Computed values

Calculations on interstitial Sc in diamond cubic Si (Fd-3m) (charge +3, atom: Si with 4 Si at 2.33 to 2.47 Å and 1 Sc at 2.54 Å, 2.5 Å from the defect) with r²SCAN ΔSCF (remark: such values missed their lab check; one k-point can split like atoms by about 0.3 eV; the frozen core may make Si's shifts 10 to 20% too large) yield a Si 2p BE shift vs. pristine crystal of 1.43 eV, a Si 2p initial-state CLS vs. defect-free bulk of 1.53 eV and a final-state term of the Si 2p CLS (referenced to the defect-free bulk) of -0.10 eV.